Computed values

Y2AgGa (Amm2, orthorhombic) was studied in r2SCAN, where its interband ε2 (3 eV) equals 6.4 and its interband ε2 (5 eV) equals 7.8.

Within r2SCAN, ScIr2Ga (P4/mmm) is found to have an interband ε2 (0.5 eV) of 23, an interband ε2 (0.75 eV) of 23, an interband ε2 (1 eV) of 26, an interband ε2 (1.25 eV) of 27, an interband ε2 (1.5 eV) of 23 and an interband ε2 (2 eV) of 23.

Within r2SCAN, Pd6Pt5In (Cmmm, orthorhombic) is found to have an interband ε2 (3 eV) of 11 and an interband ε2 (5 eV) of 4.6.

BaTiSeS2 (C2221) was studied in r2SCAN, where its interband ε2 (0.5 eV) equals 1.0, its interband ε2 (0.75 eV) equals 5.9, its interband ε2 (1 eV) equals 9.5, its interband ε2 (1.25 eV) equals 3.4, its interband ε2 (1.5 eV) equals 2.2 and its interband ε2 (2 eV) equals 6.6.

Within r2SCAN, TaRhSi (Pnma, orthorhombic) is found to have an interband ε2 (3 eV) of 17 and an interband ε2 (5 eV) of 9.3.

Sr2Ag3Zn5 (P-4m2, tetragonal) was studied in r2SCAN, where its interband ε2 (0.5 eV) equals 80, its interband ε2 (0.75 eV) equals 66, its interband ε2 (1 eV) equals 49, its interband ε2 (1.25 eV) equals 29, its interband ε2 (1.5 eV) equals 20 and its interband ε2 (2 eV) equals 11.

Within r2SCAN, Nd2Ni5B4 (C2/m, monoclinic) is found to have an interband ε2 (3 eV) of 13 and an interband ε2 (5 eV) of 7.2.

Ba2Cu3InGe4 (P-4m2) was studied in r2SCAN, where its interband ε2 (3 eV) equals 16 and its interband ε2 (5 eV) equals 7.7.

Within r2SCAN, Mg2Rh4InSn (P4/mmm, tetragonal) is found to have an interband ε2 (3 eV) of 11 and an interband ε2 (5 eV) of 6.9.

Within r2SCAN, Co2TiIn (P4/mmm, tetragonal) is found to have an interband ε2 (0.5 eV) of 19, an interband ε2 (0.75 eV) of 6.9, an interband ε2 (1 eV) of 9.4, an interband ε2 (1.25 eV) of 20, an interband ε2 (1.5 eV) of 17 and an interband ε2 (2 eV) of 27.

Within r2SCAN, NiPt2Cu (R-3m) is found to have an interband ε2 (0.5 eV) of 78, an interband ε2 (0.75 eV) of 53, an interband ε2 (1 eV) of 39, an interband ε2 (1.25 eV) of 32, an interband ε2 (1.5 eV) of 23 and an interband ε2 (2 eV) of 19.

Ca3RhZn (Pmmn) was studied in r2SCAN, where its interband ε2 (3 eV) equals 7.2 and its interband ε2 (5 eV) equals 2.9.

Y2Ir (Pnma) was studied in r2SCAN, where its interband ε2 (0.5 eV) equals 45, its interband ε2 (0.75 eV) equals 34, its interband ε2 (1 eV) equals 25, its interband ε2 (1.25 eV) equals 21, its interband ε2 (1.5 eV) equals 21 and its interband ε2 (2 eV) equals 16.

ordered Hf0.75Ti0.25N (Pm-3m, cubic) was studied in r2SCAN, where its interband ε2 (3 eV) equals 1.2 and its interband ε2 (5 eV) equals 3.7.

Within r2SCAN, LaMgZnAl (F-43m, cubic) is found to have an interband ε2 (0.5 eV) of 103, an interband ε2 (0.75 eV) of 67, an interband ε2 (1 eV) of 35, an interband ε2 (1.25 eV) of 18, an interband ε2 (1.5 eV) of 15 and an interband ε2 (2 eV) of 25.

Within r2SCAN, Ta6Mo5Sb (Immm) is found to have an interband ε2 (0.5 eV) of 66, an interband ε2 (0.75 eV) of 52, an interband ε2 (1 eV) of 40, an interband ε2 (1.25 eV) of 40, an interband ε2 (1.5 eV) of 39 and an interband ε2 (2 eV) of 31.